Compound; System; Functional; Remark; Log10 of the forward rate constant in s⁻¹ (200 °C); Log10 of the forward rate constant in s⁻¹ (300 °C); Log10 of the forward rate constant in s⁻¹ (400 °C)
reaction Ru(C6H6)(chd)* → Ru(C6H6)* + chd* on Ru(10-15) precovered with 5.9 O per nm²; 1.69 nm² cell, chd: 1,3-cyclohexadiene; harmonic transition-state theory on r2SCAN+rVV10//rev-vdW-DF2; "the same calculation in rev-vdW-DF2 missed its lab check on clean surfaces' barriers; the layer rearranges into a higher form than its reference, and a lower one may exist; an adsorbate's ring lies on the surface, and has nearly left its metal; the barrier may be far too high, as the path may not begin at the reactant's lowest pose; the search may have missed a lower arrangement of the layer; no saddle was found on the path; may be too fast, as any rise to the separated fragments isn't counted"; 5.2; 7.0; 8.3